A15 Ti3Pd, Pt_Pd, 1 in 8 by PBEsol -> energy of substitution -1.20 eV
monoclinic LaAs2 (P21/c), (010) surface plane, 6.8 Å film by r²SCAN -> WF 4.25 eV
monoclinic CoCu4Al5 (C2/m), (010) surface plane, 6.0 Å film by HISS -> WF 4.66 eV
YRh3Cu2 (P6/mmm), neutral Y vacancy, 36-atom cell by PBEsol -> near-Fermi-level density of states (DOS, window half-width ≈ 0.4 eV) 1.027 states/eV per atom
cubic ordered MgHf0.75Zr0.25RhGa (P-43m) by HSE06 (remark: doubtful: it includes the strain energy of another functional's geometry) -> ΔH_mix relative to MgHfRhGa (F-43m) and MgZrRhGa (F-43m) -0.095 meV per atom
monoclinic Ba4GeTeI2 (P2/m), N_Ge, 1 in 4 by PBEsol -> computed occupied-unoccupied gap 0.000 eV
orthorhombic TaCl3Br (Immm) by HSE06+D3(BJ) -> computed largest spacing between adjacent energy levels near the Fermi level 2.132 eV, computed occupied-unoccupied gap 2.132 eV
rhombohedral Co3AgCu3 (R3m) by EAM (force field) -> volume per atom 12.5 Å³/atom